Calculated properties

When an ordered alloy with Al on 1 of 4 Ga sites in GaN (P63mc) (wurtzite structure, neutral Ga3AlN4 cell of symmetry P3m1, Al fills whole (0001) planes, in tension along [0001], other stresses relaxed) is calculated with DFT (r2SCAN), the Ga-N bond length (most elongated bond of this type) under a tensile strain of 12.5% is 2.210 Å, the Ga-N bond length (most elongated bond of this type) under a tensile strain of 14% is 2.267 Å, the Ga-N bond length (most elongated bond of this type) under a tensile strain of 14.5% is 2.290 Å, the Ga-N bond length (most elongated bond of this type) under a tensile strain of 15% is 2.322 Å, the Ga-N bond length (most elongated bond of this type) under a tensile strain of 15.6% is 2.346 Å and the Ga-N bond length (most elongated bond of this type) under a tensile strain of 16.2% is 2.381 Å.